Q: What does r²SCAN give for an O atom (neighbours Ga at 1.87 Å (which has 4 O), Ga at 1.89 Å (5 O), Ga at 2.07 Å (5 O); 4.46 Å from the defect) at an O vacancy holding one H (charge 0; as H on metal; the missing O was bonded to 3 Ga; nearest metals Ga at 1.5 Å, Ga at 2.9 Å, Ga at 3.1 Å, Ga at 3.2 Å and Ga at 3.3 Å) in amorphous GaZnO_x (Ga/Zn = 5/1) (remark: a learned potential made the glass; this form is never the stable one in HSE06)?
A: The spin-up minus spin-down s-electron count in the atomic PAW sphere is 0.009 electrons and the p component of the local spin magnetization in the PAW sphere is 0.066 electrons.

Q: What does HSE06 on r2SCAN geometries give for an In atom (neighbours O at 2.09, 2.12, 2.14 and 2.19 Å; H at 2.35 Å; nearest metal Zn at 3.11 Å; 2.16 Å from the defect) at an O vacancy holding one H (charge 0; as H on metal; the missing O was bonded to 2 In and 1 Zn; nearest metals In at 2.1 Å, In at 2.2 Å, Zn at 2.8 Å, In at 3.5 Å and Zn at 3.7 Å) in amorphous InZnO_x (In/Zn = 2/1) (remark: a learned potential made the glass; it may ionize in a larger cell; this form is never the stable one in HSE06)?
A: The spin-up minus spin-down s-electron count in the atomic PAW sphere is 0.006 electrons, the p component of the local spin magnetization in the PAW sphere is 0.004 electrons and the d-projected spin population within the atomic PAW sphere is 0.002 electrons.

Q: What does HSE06 on r2SCAN geometries give for an O atom (neighbours Ga at 1.86 Å (which has 4 O), Ga at 1.98 Å (5 O), In at 2.17 Å (6 O); 2.86 Å from the defect) at an O vacancy with one H 3.0 Å away (charge 0; as H on metal; the missing O was bonded to 3 Ga; the metals nearest to the vacant site are Ga at 1.6 Å, Ga at 1.8 Å, Ga at 2.2 Å, Ga at 3.5 Å and Ga at 3.5 Å) in amorphous InGaO_x (In/Ga = 1/5) (remark: a learned potential made the glass; this form is never the stable one in HSE06)?
A: The spin-up minus spin-down s-electron count in the atomic PAW sphere is 0.007 electrons and the p component of the local spin magnetization in the PAW sphere is 0.092 electrons.

Task: estimate the HSE06 on r2SCAN geometries result for an H atom (neighbours Ga at 1.67 Å (which has 4 O); nearest O at 2.43 and 2.56 Å) at an O vacancy holding one H (charge 0; as H on metal; the missing O was bonded to 1 In, 2 Ga and 1 Zn; nearest metals Ga at 1.9 Å, Zn at 2.1 Å, Ga at 2.5 Å, In at 2.7 Å and Ga at 3.3 Å) in amorphous In-Ga-Zn oxide (In:Ga:Zn = 2:3:1) (remark: a learned potential made the glass; it may ionize in a larger cell; this form is never the stable one in HSE06).
Answer: spin-up minus spin-down s-electron count in the atomic PAW sphere 0.006 electrons

Q: What does HSE06 on r2SCAN geometries give for an H atom (neighbours Ga at 1.58 Å (which has 3 O); nearest O at 2.70 and 2.71 Å) at an O vacancy holding one H (charge 0; as H on metal; the missing O was bonded to 2 Ga and 1 Zn; nearest metals Ga at 1.7 Å, Ga at 2.0 Å, Zn at 2.1 Å, Zn at 2.5 Å and Zn at 3.4 Å) in amorphous Ga-Zn oxide (Ga:Zn = 1:2) (remark: a learned potential made the glass; this form is never the stable one in HSE06)?
A: The spin-up minus spin-down s-electron count in the atomic PAW sphere is 0.019 electrons.

Task: estimate the LAK on r2SCAN geometries result for an In atom (neighbours O at 2.09, 2.19, 2.20 and 2.34 Å; H at 2.02 Å; nearest metal Ga at 3.07 Å; 2.02 Å from the defect) with the most spin in its sphere at an O vacancy with one H 4.1 Å away (charge 0; as H on metal; the missing O was bonded to 1 In, 1 Ga and 1 Zn; the metals nearest to the vacant site are In at 2.2 Å, Zn at 2.3 Å, In at 2.5 Å, Zn at 2.5 Å and Zn at 3.2 Å) in amorphous InGaZnO₄ quenched at 3 K/ps (remark: a learned potential made the glass; the structure isn't a minimum in HSE06; it may ionize in a larger cell; this form is never the stable one in HSE06).
Answer: spin-up minus spin-down s-electron count in the atomic PAW sphere 0.076 electrons, p component of the local spin magnetization in the PAW sphere 0.052 electrons and d-projected spin population within the atomic PAW sphere 0.004 electrons

Q: What does HSE06 on r2SCAN geometries give for a Ga atom (neighbours O at 1.78, 1.83 and 1.87 Å; nearest metal Ga at 3.00 Å; 1.4 Å from the defect) with the most spin in its sphere at an O vacancy with one H 3.9 Å away (charge 0; as H on metal; the missing O was bonded to 1 In and 2 Ga; the metals nearest to the vacant site are Ga at 1.4 Å, In at 2.2 Å, In at 2.5 Å, In at 2.6 Å and In at 3.6 Å) in amorphous In-Ga oxide (In:Ga = 3:1) (remark: a learned potential made the glass; this form is never the stable one in HSE06)?
A: The spin-up minus spin-down s-electron count in the atomic PAW sphere is 0.061 electrons, the p component of the local spin magnetization in the PAW sphere is 0.096 electrons and the d-projected spin population within the atomic PAW sphere is 0.014 electrons.

Q: What does LAK on r2SCAN geometries give for a Ga atom (neighbours O at 1.84, 1.88, 1.88 and 1.93 Å; nearest metal Ga at 2.85 Å; 2.32 Å from the defect) at an O vacancy holding one H (charge 0; as H on metal; the missing O was bonded to 1 In and 2 Ga; nearest metals Ga at 1.8 Å, Ga at 2.3 Å, Ga at 3.1 Å, In at 3.4 Å and Ga at 3.5 Å) in In-Ga-Zn oxide (amorphous, 1:2:1 metal atomic ratio) (remark: a learned potential made the glass; this form is never the stable one in HSE06)?
A: The spin-up minus spin-down s-electron count in the atomic PAW sphere is 0.003 electrons, the p component of the local spin magnetization in the PAW sphere is 0.002 electrons and the d-projected spin population within the atomic PAW sphere is 0.001 electrons.